Computed values

Formula & Space group & Functional & ΔHf [eV atom⁻¹] & lab value \\
\hline
elpasolite ScNaCs2F6 & - & DFT (r2SCAN) & -3.60 & - \\
Hf2LuCaN4 & R-3m, rhombohedral & DFT (r2SCAN) & -1.94 & - \\
Pt3NiH2 & R-3m, rhombohedral & DFT (r2SCAN) & 0.10 & - \\
Mn10Co2S7 & P-4m2, tetragonal & DFT (r2SCAN) & -0.76 & - \\
Sc3O4 & P2/c, monoclinic & DFT (r2SCAN) & -3.54 & - \\
UKS3 & Pnma, orthorhombic & HSEsol & -1.60 & - \\
Ir2GeSiP2 & Pm, monoclinic & hybrid DFT (HSE06) & -0.69 & - \\
wurtzite CdSe & - & DFT (r2SCAN) & -0.77 & formation enthalpy -136 kJ/mol (α (hexagonal), 298 K) \\
V6Zn7Mg2O24 & I-4, tetragonal & hybrid DFT (HSE06) & -2.15 & - \\
Ag2AlO2 & P-3m1 & DFT (r2SCAN) & -1.71 & - \\
ScCsP2Se6 & Cm, monoclinic & r²SCAN+rVV10 & -0.83 & - \\
HfAl2Mn2ON4 & R-3m, rhombohedral & DFT (r2SCAN) & -1.40 & - \\
Nb2Ti & P21/m, monoclinic & r²SCAN+rVV10 & 0.01 & - \\
NiFe3YbSb12 & R-3, rhombohedral & DFT (r2SCAN) & 0.10 & - \\
Rb6Mn2ZrO2F10 & I4/mmm & r²SCAN+U+rVV10 & -3.10 & - \\
PdZnO2 & P42/mmc, tetragonal & DFT (r2SCAN) & -1.05 & - \\